| Crystal | Space group | System | Theory | Remark | Result | experiment |
|---|---|---|---|---|---|---|
| cubic CaSiO3 perovskite | - | -3% uniaxial strain along [001] | TASK | doubtful | hole effective mass mh* harmonically averaged over directions 0.907 mₑ | - |
| MgHgZnSe3 | Imm2 | - | HLE17 | - | hole effective mass mh* harmonically averaged over directions 0.415 mₑ | - |
| YBO2Se | Cmc2_1 | +2.4% uniaxial strain along [010], other dimensions held | DFT-PBEsol | doubtful | hole effective mass mh* harmonically averaged over directions 0.666 mₑ | - |
| Ag2InAsS4 | Aem2 | - | mBEEF | doubtful | hole effective mass mh* harmonically averaged over directions 2.018 mₑ | - |
| Ba2SOCl2 | C2 | - | rev-vdW-DF2 | doubtful | hole effective mass mh* harmonically averaged over directions 2.652 mₑ | - |
| Ag2ZnSiS4 | Pc | - | GLLB-SC | - | hole effective mass mh* harmonically averaged over directions 0.944 mₑ | - |
| 21R-SiC | - | +6.75% shear strain between [1-100] and [11-20] | DFT-PBEsol | - | hole effective mass mh* harmonically averaged over directions 0.621 mₑ; strain-induced change in total energy 27.89 meV/atom; shear stress 12.77 GPa | unstrained SiC (alpha, wurtzite, P63mc): hole mass = 1 m_e (300 K) |
| ordered CdTe0.75Se0.25 | P-43m | -1.6% biaxial strain in the (001) plane | DFT-PBEsol | - | hole effective mass mh* harmonically averaged over directions 0.129 mₑ; strain-induced change in total energy 2.395 meV/atom; mean biaxial stress (tension positive) -0.704 GPa | - |
| Sn3P4 | P-43m | - | mBJ | - | hole effective mass mh* harmonically averaged over directions 0.470 mₑ; median of the energy distribution of optical transitions 3.997 eV | - |
| N3Cl | Cmc2_1 | at 2 GPa | HSE06+D3 | doubtful | hole effective mass mh* harmonically averaged over directions 5.864 mₑ | - |
| BaPb2Te3 | P-3m1 | - | DFT-r2SCAN | - | hole effective mass mh* harmonically averaged over directions 0.324 mₑ; median of the energy distribution of optical transitions 3.204 eV | - |
| CaTiPb2O6 | P4mm | +1.5% biaxial strain in the (001) plane, other dimensions held | DFT-r2SCAN | - | hole effective mass mh* harmonically averaged over directions 0.812 mₑ; strain-induced change in total energy 4.735 meV/atom; mean biaxial stress (tension positive) 3.884 GPa | - |
| Mg3Cd2ZnS6 | P3m1 | - | MGGAC | - | hole effective mass mh* harmonically averaged over directions 0.729 mₑ | - |
| Ag3HfF7 | Cm | - | DFT-PBEsol | doubtful | hole effective mass mh* harmonically averaged over directions 5.788 mₑ | - |
| ordered Sn2HgS1.5Te1.5 | Pm | at 2 GPa | r2SCAN+rVV10 | - | hole effective mass mh* harmonically averaged over directions 0.370 mₑ | - |
| ordered Mg0.25Cd0.75S0.25Te0.75 | R3m | - | rMGGAC | - | hole effective mass mh* harmonically averaged over directions 0.372 mₑ | - |
| Mg2ZrPbO6 | R3 | +2% biaxial strain in the (0001) plane | DFT-PBEsol | doubtful | hole effective mass mh* harmonically averaged over directions 2.572 mₑ | - |
| ordered Zn0.5Cd0.5S0.25Se0.75 | P-42_1m | - | DFT-r2SCAN | - | hole effective mass mh* harmonically averaged over directions 0.291 mₑ; median of the energy distribution of optical transitions 5.787 eV | - |
| C24H22N2O4 | P-1 | at 1.5 GPa | rVV10 | doubtful | hole effective mass mh* harmonically averaged over directions 1.836 mₑ | - |
| AgSbS2 | Pnma | +1% biaxial strain in the (010) plane, other dimensions held | DFT-PBEsol | - | hole effective mass mh* harmonically averaged over directions 1.549 mₑ; strain-induced change in total energy 1.235 meV/atom; mean biaxial stress (tension positive) 0.916 GPa | - |
| BaCa3Ge4O12 | Pm | -1.2% biaxial strain in the (100) plane | DFT-PBEsol | doubtful | hole effective mass mh* harmonically averaged over directions 1.188 mₑ | - |
| CaAg2S2 | P-3m1 | - | r2SCAN+rVV10 | - | hole effective mass mh* harmonically averaged over directions 0.478 mₑ; median of the energy distribution of optical transitions 5.690 eV | - |
| In2AlSb3 | Imm2 | - | mBJ | - | hole effective mass mh* harmonically averaged over directions 0.137 mₑ | - |
| Hf2TiSiO8 | P2/m | - | MS-B86bl | - | hole effective mass mh* harmonically averaged over directions 1.923 mₑ | - |